Calculated properties

r²SCAN gives copper metasilicate (space group Pmma, No. 51) a magnetization M of 0.00 μB/atom. r²SCAN+U predicts that RhCo$_3$Ca$_6$O$_{12}$ (space group R$\bar{3}$, No. 148) has an average volume per atom of 11.6 Å3/atom. r²SCAN predicts that Cu$_3$Ni$_6$Co$_2$ (space group R$\bar{3}$m, No. 166) has an average volume per atom of 10.8 Å3/atom. r²SCAN gives Co$_3$Fe$_{13}$ (space group Pm$\bar{3}$m, No. 221) a magnetization M of 2.47 μB/atom. DD-RSH-CAM with spin-orbit coupling predicts that AlYGeO$_5$ (space group Pbam, No. 55) has a calculated DD-RSH-CAM minimum direct gap minus fundamental gap of 0.03 eV. r²SCAN gives the (110) surface of Tl2MgSnS4 (space group I-42m) a surface energy of 0.14 J/m^2. r²SCAN predicts that MnBa$_2$Ge$_2$O$_7$ (space group P$\bar{4}$2$_1$m, No. 113) has a magnetization M of 0.00 μB/atom. r²SCAN predicts that the (102) surface of CuGaTeS (space group I212121) (remark: on (102), C next to Ga, H to S) has a r2SCAN energy of CH$_4$ fragments coadsorbed on neighboring sites of 0.04 eV. r²SCAN gives A15 PtNb$_3$ (space group Pm$\bar{3}$n, No. 223) a magnetization M of 0.00 μB/atom. r²SCAN gives Pd$_5$Li$_2$Si (space group Pbam, No. 55) an incompressibility of 138 GPa. r²SCAN+rVV10 gives Sc$_6$BiSe$_4$ (space group Cmcm, No. 63) an elongation of the crystal's equilibrium form of 1.24, a degree of flatness of the equilibrium particle shape of 1.01, a fraction of the Wulff shape covered by the predominant {hkl} family of 51 %, a mean specific surface energy of the Wulff polyhedron of 0.873 J/m^2, a formation energy ΔE$_f$ for a 5 nm crystallite of -1.337 eV/atom and an equilibrium morphology sphericity of 0.87. r²SCAN+rVV10 gives X2-Lu2SiO5 (space group C2/c) a magnetization M of 0.00 μB/atom.